First-principles data

[r²SCAN ΔSCF] α-quartz germania (P3_121, trigonal), nitrogen–phosphorus complex (N_O–P_Ge), charge 0, atom: N with 1 P at 1.54 Å and 1 Ge at 1.76 Å, part of the defect (remark: such values missed their lab check): N 1s binding energy minus that of nitrogen substituting for oxygen in charge state -1 = 1.36 eV, initial-state term of ΔE_B(N 1s) (reference: N on the O site, defect charge -1) = 0.86 eV, N 1s XPS shift due to final-state effects (referenced to nitrogen substituting for oxygen in the -1 charge state) = 0.50 eV
[r²SCAN ΔSCF on r²SCAN+rVV10 geometries] p(2×2) asymmetric-dimer reconstruction of clean Ge(100), N atom (in C2H6N; bonded to 2 C, and to Ge of the surface) of the adsorbed product of the step Zr(NMe2)4 → Zr(NMe2)3* + NMe2*, surface coverage 0.78 nm⁻² (remark: not checked against measurements; the product may have lower forms): N 1s core-level shift relative to N bonded to 2 C and Zr in gas-phase Zr(NMe2)4 = -0.24 eV, initial-state term of the N 1s BE shift against N bonded to 2 C and Zr in tetrakis(dimethylamido)zirconium(IV) vapour = 1.40 eV, core-hole screening contribution to the nitrogen 1s shift relative to N bonded to 2 C and Zr in gaseous Zr(NMe2)4 = -1.64 eV
[HSE06 ΔSCF] coherently strained Al0.25Ga0.75N on GaN(0001), N atom (bonded to 3 Ga at 1.91 to 1.95 Å and 1 Al at 1.92 Å; 2.3 Å from the defect's centre; 6.1 Å into the Al0.25Ga0.75N from the interface at the Ga face (0001) of GaN) at interstitial H (charge -1; 4.8 Å into the Al0.25Ga0.75N from the interface at the Ga face (0001) of GaN) in a stack (remark: atoms' shifts narrowly missed their lab check; one small model of the interface; the alloy is an ordered stand-in): ΔBE (N 1s, same atom, with defect minus without) = -0.56 eV
[r²SCAN ΔSCF on r²SCAN+rVV10 geometries] β-Si3N4(0001) with 6.0 NH2 and 6.0 NH per nm², N atom (in C9H17HfN2; bonded to 2 C and Hf; accepting an H bond from N; one of 2 alike) of the adsorbed product of the step N-H* + HfCp(NMe2)3 → N-Hf(C5H5)(NMe2)2* + HNMe2, coverage 0.67 per nm² (remark: not checked against measurements; the product may have lower forms): core-level N 1s binding-energy shift relative to N bonded to 2 C and Hf in gaseous HfCp(NMe2)3, a mean over 3 such atoms = -0.88 eV, initial-state component of the N 1s core-level shift (CLS) with respect to N bonded to 2 C and Hf in the free HfCp(NMe2)3 molecule, averaged over the 3 such atoms = -0.05 eV, ΔE_FS(N 1s) relative to N bonded to 2 C and Hf in gaseous HfCp(NMe2)3, mean over 3 such atoms = -0.83 eV
[PBEsol ΔSCF on r²SCAN+rVV10 geometries] hydroxylated α-cristobalite SiO2(101) (single silanols, 4.9 OH/nm²), N atom (in C2H7Cl2HfN2; bonded to N, 2 C and Hf) of the adsorbed product of the step O-HfCl3* + Me2NNH2 → O-HfCl2(NHNMe2)* + HCl (earlier: HfCl4 binds at O-H and loses Cl as HCl), surface coverage 0.61 nm⁻² (remark: not checked against measurements; the product may have lower forms): core-level N 1s binding-energy shift (relative to N bonded to N and 2 C in gaseous Me2NNH2) = 0.44 eV
[r²SCAN ΔSCF] GaN (gallium(III) nitride), gallium-site osmium (Os_Ga), charge +1, atom: N with 1 Os at 1.96 Å and 3 Ga at 1.98 to 1.99 Å, 2.0 Å from the defect (remark: such values missed their lab check): ΔBE(N 1s) vs. defect-free bulk = 0.91 eV, initial-state N 1s binding-energy shift with respect to the pristine crystal = 1.18 eV, final-state contribution to the N 1s core-level shift relative to the perfect crystal = -0.27 eV
[HSE06 ΔSCF on r²SCAN+rVV10 geometries] hydroxylated monoclinic HfO2(-111), with 2.3 terminal OH, 2.3 bridging OH and 2.3 H2O per nm², N atom (in C9H17N2Zr; bonded to 2 C and Zr; N-C 1.45 Å, N-Zr 2.10 Å) of the adsorbed product of the step O-H* + ZrCp(NMe2)3 → O-Zr(C5H5)(NMe2)2* + HNMe2, coverage 0.76 per nm² (remark: not checked against measurements; the product may have lower forms): N 1s core-level binding-energy shift relative to N bonded to 2 C and Zr in gaseous ZrCp(NMe2)3, averaged over 3 such atoms = -0.81 eV
[PBEsol ΔSCF on HSE06 geometries] Al0.25Ga0.75N capped with Si3N4 on its polar surfaces, N atom (bonded to 2 Si at 1.62 to 1.69 Å with an angle of 117°; 2.4 Å from the defect's centre; 3.9 Å into the amorphous Si3N4 from the interface at the N face (000-1) of Al0.25Ga0.75N) at interstitial H (charge -1; 5.4 Å into the amorphous Si3N4 from the interface at the N face (000-1) of Al0.25Ga0.75N) in a stack (remark: atoms' shifts narrowly missed their lab check; one small model of the interface; includes a wider rearrangement of the stack; includes this model's interface dipole): N 1s BE shift (reference: mean line position inside defect-free Al0.25Ga0.75N) = -2.42 eV, N 1s initial-state shift with respect to the average binding energy in the interior of the Al0.25Ga0.75N without the defect = -2.81 eV, core-hole relaxation part of the N 1s chemical shift with respect to the mean line inside the defect-free Al0.25Ga0.75N = 0.39 eV
[PBEsol ΔSCF on r²SCAN+rVV10 geometries] bare (0001)-oriented cobalt surface, N atom (bonded to H and 2 C, and to Co of the surface) of intact adsorbed HNMe2, surface coverage 1.19 nm⁻² (remark: not checked against measurements): core-level N 1s binding-energy shift (relative to N bonded to H and 2 C in gaseous HNMe2, after adding the adsorbate-free surface's work function) = 0.02 eV
[r²SCAN ΔSCF on r²SCAN+rVV10 geometries] surface-hydroxylated (0001) α-Al2O3 (areal density of bridging OH = 15.3 nm⁻²), N atom (bonded to 3 C and Al) of intact adsorbed AlH3(NMe3), surface coverage 0.73 nm⁻² (remark: not checked against measurements): core-level N 1s binding-energy shift (relative to N bonded to 3 C and Al in gaseous AlH3(NMe3)) = -1.65 eV, initial-state part of the N 1s shift (relative to N bonded to 3 C and Al in gaseous AlH3(NMe3)) = -0.93 eV, final-state (screening) part of the N 1s shift (relative to N bonded to 3 C and Al in gaseous AlH3(NMe3)) = -0.72 eV
[r²SCAN ΔSCF on r²SCAN+rVV10 geometries] bare (111)-oriented iridium surface, N atom (bonded to 2 C and Al) of intact adsorbed Al(NMe2)3, surface coverage 0.98 nm⁻² (remark: not checked against measurements): core-level N 1s binding-energy shift (relative to N bonded to 2 C and Al in gaseous Al(NMe2)3, after adding the adsorbate-free surface's work function) = -0.84 eV, initial-state part of the N 1s shift (relative to N bonded to 2 C and Al in gaseous Al(NMe2)3, after adding the adsorbate-free surface's work function) = 0.93 eV, final-state (screening) part of the N 1s shift (relative to N bonded to 2 C and Al in gaseous Al(NMe2)3, after adding the adsorbate-free surface's work function) = -1.77 eV
[r²SCAN ΔSCF on r²SCAN+rVV10 geometries] bare a-InGaZnO4, N atom (in C10H30N5Ta; bonded to 2 C and Ta, and to Ga of the surface; one of 2 alike) of reacted Ta(NMe2)5 (split into C8H24N4Ta (on Ga and O) and C2H6N (on Ga)), surface coverage 0.86 nm⁻² (remark: not checked against measurements; one small patch, and a learned potential made the glass; other products may be lower): N 1s binding energy shift with respect to N bonded to 2 C and Ta in gaseous pentakis(dimethylamido)tantalum, average of 5 such atoms = 1.35 eV, N 1s ΔE_i, initial-state part, relative to N bonded to 2 C and Ta in gaseous Ta(NMe2)5, averaged over 5 such atoms = 2.28 eV, relaxation contribution to the N 1s BE shift relative to N bonded to 2 C and Ta in the free Ta(NMe2)5 molecule, a mean over 5 such atoms = -0.93 eV
[HSE06 ΔSCF on r²SCAN+rVV10 geometries] zinc-blende ZnS(110) with one H2S per top-layer Zn, one third dissociated to SH + H, N atom (in C6H7N; bonded to 2 H and C, and to Zn of the surface; donating an H bond to S) of reacted aniline (bonded to the surface, from which H2S came loose), surface coverage 0.82 nm⁻² (remark: not checked against measurements; the surface is metastable, as it has a lower form; other products may be lower): N 1s binding energy shift relative to N bonded to 2 H and C in gas-phase aniline = -0.47 eV
[r²SCAN ΔSCF on HSE06 geometries] GaN capped with SiO2 on its polar surfaces, N atom (bonded to 3 Ga at 1.93 to 1.98 Å and 1 Ge at 1.99 Å; bonded to the added Ge; 1.4 Å into the GaN from the interface at the Ga face (0001) of GaN) at a Ga dangling bond (backed by three N) with Ge in place of the Ga (charge 0; 0.4 Å into the GaN from the interface at the Ga face (0001) of GaN) in a stack (remark: atoms' shifts narrowly missed their lab check; one small model of the interface): N 1s BE shift (reference: mean line position inside defect-free GaN) = -0.43 eV
[r²SCAN ΔSCF on r²SCAN+rVV10 geometries] amorphous Si2N2O terminated with 1.7 NH2, 3.4 OH and 3.4 NH per nm², N atom (bonded to 2 C and Hf; accepting an H bond from N; one of 4 alike) of intact adsorbed Hf(NMe2)4, surface coverage 0.85 nm⁻² (remark: not checked against measurements; one small patch, and a learned potential made the glass; the surface is metastable, as it has a lower form): N 1s core-level shift with respect to N bound to 2 C and Hf in gas-phase Hf(NMe2)4 = -0.44 eV, initial-state contribution to the N 1s core-level shift relative to N bonded to 2 C and Hf in gas-phase Hf(NMe2)4 = 0.40 eV, N 1s final-state shift referenced to N bonded to 2 C and Hf in gaseous TDMAHf = -0.84 eV
[PBEsol ΔSCF on r²SCAN+rVV10 geometries] bare anatase TiO2(101), N atom (bonded to H and 2 C; donating an H bond to O) of intact adsorbed pyrrole, coverage 0.86 per nm² (remark: not checked against measurements): core-level N 1s binding-energy shift (relative to N bonded to H and 2 C in gaseous pyrrole) = -0.82 eV